Simulation summary

Crystal & Space group & Functional & Remark & E − E$_{ZB}$ [meV/atom] \\
\hline
hexagonal gallium arsenide (GaAs) & P6$_3$/mmc, hexagonal & LDA (VWN) & doubtful: it includes the strain energy of another functional's geometry & 297.9 \\